At the r²SCAN level, Ca2RhO4 (Cmmm, #65) shows an average atomic basin volume of calcium from Bader analysis of 11.8 Å3, an average atomic basin volume of rhodium from Bader analysis of 11.9 Å3 and an average atomic basin volume of oxygen from Bader analysis of 15.3 Å3.
According to r²SCAN, Ta2Fe3Pt (P63/mmc, #194) has an average atomic basin volume of tantalum from Bader analysis of 15.1 Å3, an average atomic basin volume of iron from Bader analysis of 12.0 Å3 and an average atomic basin volume of platinum from Bader analysis of 19.6 Å3.
At the r²SCAN level, Y3Ir2Si4 (C2/m, #12) shows an average atomic basin volume of yttrium from Bader analysis of 15.2 Å3, an average atomic basin volume of iridium from Bader analysis of 24.5 Å3 and an average atomic basin volume of silicon from Bader analysis of 18.5 Å3.
According to r2SCAN+rVV10, CsCaCdI5 (C2/c) has an average atomic basin volume of cesium from Bader analysis of 41.1 Å3, an average atomic basin volume of calcium from Bader analysis of 14.8 Å3, an average atomic basin volume of cadmium from Bader analysis of 23.1 Å3 and an average atomic basin volume of iodine from Bader analysis of 55.5 Å3.
According to r²SCAN, Ba4Cu3Au (Pmm2, #25) has an average atomic basin volume of barium from Bader analysis of 34.6 Å3, an average atomic basin volume of copper from Bader analysis of 30.7 Å3 and an average atomic basin volume of gold from Bader analysis of 37.5 Å3.
At the r²SCAN level, Y3Ag2Au (P4/mmm, #123) shows an average atomic basin volume of yttrium from Bader analysis of 16.6 Å3, an average atomic basin volume of silver from Bader analysis of 30.0 Å3 and an average atomic basin volume of gold from Bader analysis of 31.4 Å3.
At the r²SCAN level, TiPd3In (C2/m, #12) shows an average atomic basin volume of titanium from Bader analysis of 10.2 Å3, an average atomic basin volume of palladium from Bader analysis of 18.0 Å3 and an average atomic basin volume of indium from Bader analysis of 16.1 Å3.
According to r²SCAN, K3LuV2O8 (P-3m1) has an average atomic basin volume of potassium from Bader analysis of 19.3 Å3, an average atomic basin volume of lutetium from Bader analysis of 11.8 Å3, an average atomic basin volume of vanadium from Bader analysis of 7.5 Å3 and an average atomic basin volume of oxygen from Bader analysis of 17.3 Å3.
At the r²SCAN level, NdNi2Si2 (I4/mmm) shows an average atomic basin volume of neodymium from Bader analysis of 18.0 Å3, an average atomic basin volume of nickel from Bader analysis of 14.0 Å3 and an average atomic basin volume of silicon from Bader analysis of 16.0 Å3.
According to r²SCAN, keithconnite (Pd20Te7) has an average atomic basin volume of palladium from Bader analysis of 16.5 Å3 and an average atomic basin volume of tellurium from Bader analysis of 19.2 Å3.
According to r2SCAN+rVV10, C8H5NO (P21/c, #14) has an average atomic basin volume of carbon from Bader analysis of 9.9 Å3, an average atomic basin volume of hydrogen from Bader analysis of 5.8 Å3, an average atomic basin volume of oxygen from Bader analysis of 17.5 Å3 and an average atomic basin volume of nitrogen from Bader analysis of 21.2 Å3.
According to r²SCAN, AgCdGaF6 (P-31c, #163) has an average atomic basin volume of silver from Bader analysis of 20.5 Å3, an average atomic basin volume of cadmium from Bader analysis of 15.2 Å3, an average atomic basin volume of gallium from Bader analysis of 6.5 Å3 and an average atomic basin volume of fluorine from Bader analysis of 14.5 Å3.
At the r2SCAN+rVV10 level, La6PSe5 (C2/m) shows an average atomic basin volume of lanthanum from Bader analysis of 23.3 Å3, an average atomic basin volume of phosphorus from Bader analysis of 32.0 Å3 and an average atomic basin volume of selenium from Bader analysis of 32.9 Å3.
At the r²SCAN level, CaMg2Rh2 (P4/mbm) shows an average atomic basin volume of calcium from Bader analysis of 13.9 Å3, an average atomic basin volume of magnesium from Bader analysis of 6.2 Å3 and an average atomic basin volume of rhodium from Bader analysis of 31.6 Å3.
According to r2SCAN+rVV10, InBiPo (Pnma, #62) has an average atomic basin volume of indium from Bader analysis of 26.9 Å3, an average atomic basin volume of bismuth from Bader analysis of 38.4 Å3 and an average atomic basin volume of polonium from Bader analysis of 42.9 Å3.
According to r2SCAN+rVV10, pyrargyrite (Ag3SbS3) has an average atomic basin volume of silver from Bader analysis of 20.3 Å3, an average atomic basin volume of antimony from Bader analysis of 23.5 Å3 and an average atomic basin volume of sulfur from Bader analysis of 23.0 Å3.